First-principles data

According to HSE06-D3(BJ)//r2SCAN+rVV10, the reaction Si3H8(g) → SiH(SiH3)2* + H* (dissociative adsorption) at the two atoms of one dimer (bare Si and bare Si) on clean Si(001)-2x1 (surface supercell of 2.36 nm²) (remark: r2SCAN+rVV10 missed its lab check on barriers) has an activation barrier from the adsorbed state of 0.35 eV, a ΔE_TS with reactants at infinite separation as reference of -0.69 eV, an E_a,rev of 2.23 eV and an energetic span δE, max(E_j − E_i) with state j after state i of 0.35 eV.

At the r2SCAN+rVV10 level, the reaction O-H* + Hf(MeCp)2Me(OMe) → O-Hf(MeCp)2Me* + MeOH (Hf(MeCp)2Me(OMe) = methoxo(methyl)bis(methylcyclopentadienyl)hafnium) on methylated amorphous SiO2 with 2.8 Si-CH3/nm² and 1.4 OH/nm² (model of SiOCH) (supercell area of 1.45 nm²) (remark: this method missed its lab check on barriers; one patch of a glass that a learned potential made; the slab may have a lower form) shows an E_a from the adsorbed state of 0.54 eV and a ΔE‡ relative to the separated reactants of -0.54 eV.